1. FePd (iron palladium) (space group R-3m), at 1.5 GPa: CHGNet 0.3.0 (machine-learned potential) enthalpy difference with respect to the CsCl-type structure 25.15 meV per atom
2. L10 FeCo (space group P4/mmm), at 7.5 GPa: MEAM (force field) enthalpy difference with respect to the CsCl-type structure 0.000 meV per atom
3. TiNi (nitinol) (space group R-3m), at 9 GPa: DFT (PBE) (remark: doubtful: it includes the strain energy of another functional's geometry) enthalpy difference with respect to the CsCl-type structure 264.5 meV per atom